Compound	Space group	Case	Method	Result
Ru2P2Se	Pnma	-	r2SCAN+rVV10	magnetic moment per atom 0.00 Bohr magnetons per atom
BaV2O2F8	P622, no. 177	start: r²SCAN	G0W0@r2SCAN	smallest vertical quasi-particle gap at the G₀W₀ level with an r²SCAN reference 8.04 eV; energy difference between the lowest direct and fundamental quasiparticle gaps (G₀W₀, r²SCAN starting point) 0.04 eV
Hg2PoTe	Cmmm, no. 65	(110)-oriented surface	r2SCAN+rVV10	electron work function 4.82 eV
Fe6Sn	R-3m	-	DFT-r2SCAN	largest atomic magnetic moment 2.83 μ_B; net magnetization 2.01 T; Fermi-level spin polarization magnitude 26 %; energy advantage of parallel spin alignment over the best alternative arrangement 48 meV per magnetic atom